Q: What does r²SCAN+rVV10 give for amorphous In–Sb–Se (13 at.% In, 55 at.% Sb and 32 at.% Se) (remark: a learned potential made the glass; this method failed its lab check; its conductivities tend to be low)?
A: The harmonic (Allen-Feldman) thermal conductivity at 100 K is 0.166 W/m-K, the harmonic (Allen-Feldman) thermal conductivity at 150 K is 0.174 W/m-K, the harmonic (Allen-Feldman) thermal conductivity at 200 K is 0.178 W/m-K, the harmonic (Allen-Feldman) thermal conductivity at 250 K is 0.179 W/m-K, the harmonic (Allen-Feldman) thermal conductivity at 400 K is 0.181 W/m-K and the harmonic (Allen-Feldman) thermal conductivity at 500 K is 0.182 W/m-K.

Task: estimate the r²SCAN+rVV10 result for amorphous Ag–As–S (10 at.% Ag, 17 at.% As and 73 at.% S) (remark: a learned potential made the glass).
Answer: vibrational specific heat (harmonic, T = 500 K) 0.510 J/g·K and vibrational specific heat (harmonic, T = 600 K) 0.516 J/g·K

Q: What does r²SCAN+rVV10 give for amorphous Ge–Si–Te–Se (42 at.% Ge, 14 at.% Si, 27 at.% Te and 17 at.% Se) (remark: a learned potential made the glass; this method failed its lab check; its conductivities tend to be low)?
A: The κAF at room temperature is 0.168 W/m-K and the thermal diffusivity D at room temperature is 0.125 mm²/s.

Q: What does r²SCAN+rVV10 give for amorphous InHfOx (In:Hf = 91:9) (remark: a learned potential made the glass)?
A: The density is 7.24 g/cm³.

Task: estimate the r²SCAN+rVV10 result for amorphous SiCN (atomic ratio Si:C:N = 79:10:11, mass density 2.364 g cm⁻³) (remark: a learned potential made the glass; this method failed its lab check; its conductivities tend to be low).
Answer: harmonic (Allen-Feldman) thermal conductivity at 600 K 0.802 W/m-K

Q: What does r²SCAN+rVV10 give for amorphous LaZrYTaOx (La:Zr:Y:Ta = 31:31:20:18) (remark: a learned potential made the glass; this method failed its lab check; its conductivities tend to be low)?
A: The κAF at room temperature is 0.797 W/m-K and the thermal diffusivity D at room temperature is 0.347 mm²/s.

Task: estimate the hybrid DFT (HSE06) result for substitutional Cr on the Si site (Cr_Si) in amorphous SiO (atomic ratio Si:O = 33.3:66.7) (average over sites) (remark: this method missed its lab check; a learned potential made the glass; HSE06 spreads holes too much in silica).
Answer: vertical trap level above the valence band edge for q = 0 → -1 5.97 eV, vertical charge transition level below the CBM, charge 0 to -1 1.52 eV, vertical trap level above the valence band edge for q = -1 → 0 2.77 eV, vertical charge transition level below the CBM, charge -1 to 0 4.72 eV, vertical trap level above the valence band edge for q = -2 → -1 5.41 eV and vertical charge transition level below the CBM, charge -2 to -1 2.09 eV

Task: estimate the DFT (r2SCAN) result for amorphous Ti46P24Ta15Zr15 (remark: a learned potential made the glass).
Answer: vibrational specific heat (harmonic, T = 100 K) 0.188 J/g·K, vibrational specific heat (harmonic, T = 150 K) 0.254 J/g·K, vibrational specific heat (harmonic, T = 200 K) 0.289 J/g·K, vibrational specific heat (harmonic, T = 250 K) 0.309 J/g·K, vibrational specific heat (harmonic, T = 300 K) 0.322 J/g·K and vibrational specific heat (harmonic, T = 400 K) 0.335 J/g·K